Simulation summary

Formula, Space group, Functional, Result
Sr2Pt3CuZn4, P-4m2, r²SCAN, closest Cu–Zn contact distance 2.51 angstrom; closest Pt–Zn contact distance 2.51 angstrom; closest Sr–Pt contact distance 3.27 angstrom
Sc3GaTe2, C2/m, r²SCAN, closest Sc–Ga contact distance 2.74 angstrom; closest Sc–Te contact distance 2.90 angstrom
Zr5S8, C2/m, r²SCAN, closest Zr–S contact distance 2.53 angstrom
Li2(NH3BH3)(BH4)2, Pnma, r²SCAN, closest N–H contact distance 1.02 angstrom; closest B–H contact distance 1.21 angstrom; closest Li–H contact distance 1.95 angstrom
TlBa2Cu2AmO7, Pmm2, r²SCAN, closest Cu–O contact distance 1.95 angstrom; closest Tl–O contact distance 2.11 angstrom; closest Am–O contact distance 2.44 angstrom; closest Ba–O contact distance 2.63 angstrom
La2Mg15Ag2, R-3m, r²SCAN, shortest Mg–Mg distance 2.95 angstrom; shortest Ag–Ag distance 2.99 angstrom; closest La–Ag contact distance 3.49 angstrom
Y3HfZr2N6, C2/m, r²SCAN, closest Hf–N contact distance 2.27 angstrom; closest Zr–N contact distance 2.30 angstrom; closest Y–N contact distance 2.41 angstrom
Ru2HfGe, Fm-3m, r²SCAN, closest Ru–Ge contact distance 2.69 angstrom; closest Ru–Hf contact distance 2.69 angstrom
Sc2SbO, Pmmn, r²SCAN, closest Sc–O contact distance 2.16 angstrom; closest Sc–Sb contact distance 2.95 angstrom
MgPt4CuGa2, R-3m, r²SCAN, closest Pt–Cu contact distance 2.61 angstrom; closest Pt–Ga contact distance 2.62 angstrom; closest Mg–Pt contact distance 2.67 angstrom
Y3SiS2, P-3m1, r²SCAN, closest Y–S contact distance 2.79 angstrom; closest Y–Si contact distance 2.81 angstrom
Cs3PO3F2, Fmm2, r²SCAN, closest P–O contact distance 1.51 angstrom; closest P–F contact distance 1.66 angstrom; closest Cs–F contact distance 2.88 angstrom
SrCa12Zn6, Im-3, r²SCAN, shortest Zn–Zn distance 2.45 angstrom; closest Ca–Zn contact distance 2.99 angstrom; closest Sr–Ca contact distance 3.92 angstrom
Rb3Pt2O6, R-3, r²SCAN, closest Pt–O contact distance 2.01 angstrom; closest Rb–O contact distance 2.80 angstrom
CsNaAg2I4, I222, r2SCAN+rVV10, closest Ag–I contact distance 2.67 angstrom; closest Na–I contact distance 3.05 angstrom; closest Cs–I contact distance 3.79 angstrom
Rb2NaHoCl6, I4/m, r2SCAN+rVV10, closest Ho–Cl contact distance 2.60 angstrom; closest Na–Cl contact distance 2.70 angstrom; closest Rb–Cl contact distance 3.34 angstrom
TaFe2B, Cmcm, r²SCAN, closest Fe–B contact distance 2.12 angstrom; closest Ta–B contact distance 2.44 angstrom
Fe4OF7, Cm, r2SCAN+U, closest Fe–O contact distance 1.80 angstrom; closest Fe–F contact distance 1.98 angstrom
DyIr2Si2, P4/nmm, r²SCAN, closest Ir–Si contact distance 2.35 angstrom; closest Dy–Ir contact distance 3.12 angstrom
Rb2CeUS4, P2/m, r2SCAN+rVV10, closest U–S contact distance 2.83 angstrom; closest Ce–S contact distance 2.88 angstrom; closest Rb–S contact distance 3.32 angstrom
CsAgCrCl6, C2, r2SCAN+U+rVV10, closest Cr–Cl contact distance 2.31 angstrom; closest Ag–Cl contact distance 2.48 angstrom; closest Cs–Cl contact distance 3.41 angstrom
Na2BaPbSb2, Pmc21, r2SCAN+rVV10, closest Pb–Sb contact distance 3.05 angstrom; closest Na–Sb contact distance 3.10 angstrom; closest Ba–Sb contact distance 3.52 angstrom
CaAlF5 (calcium pentafluoroaluminate), Immm, r²SCAN, closest Al–F contact distance 1.76 angstrom; closest Ca–F contact distance 2.19 angstrom
La3Pd2Si2N3, I4/mmm, r²SCAN, closest Si–N contact distance 1.74 angstrom; closest Pd–Si contact distance 2.41 angstrom; closest La–N contact distance 2.46 angstrom
Sc2ZrAlN, P4/mmm, r²SCAN, closest Sc–N contact distance 2.19 angstrom; closest Zr–N contact distance 2.23 angstrom; closest Zr–Al contact distance 3.10 angstrom
TiPt3Ga, C2/c, r²SCAN, closest Pt–Ga contact distance 2.62 angstrom; closest Ti–Pt contact distance 2.63 angstrom
Ca3PdZn, P21/m, r²SCAN, shortest Zn–Zn distance 2.45 angstrom; closest Ca–Pd contact distance 3.00 angstrom
KLaSe4, P4/nbm, r2SCAN+rVV10, shortest Se–Se distance 2.39 angstrom; closest La–Se contact distance 3.11 angstrom; closest K–Se contact distance 3.41 angstrom
Fe5IrPt2, I4/mmm, r²SCAN, shortest Fe–Fe distance 2.61 angstrom; closest Fe–Ir contact distance 2.61 angstrom; closest Fe–Pt contact distance 2.61 angstrom
Au4GaSn2Sb, P2/m, r²SCAN, closest Au–Ga contact distance 2.71 angstrom; closest Au–Sn contact distance 2.80 angstrom; closest Au–Sb contact distance 2.81 angstrom
CaYNi2Ge4, Amm2, r²SCAN, closest Ni–Ge contact distance 2.28 angstrom; closest Ca–Ge contact distance 3.10 angstrom; closest Y–Ni contact distance 3.11 angstrom
CuMnTiS4, Imma, r²SCAN, closest Cu–S contact distance 2.25 angstrom; closest Ti–S contact distance 2.42 angstrom; closest Mn–S contact distance 2.43 angstrom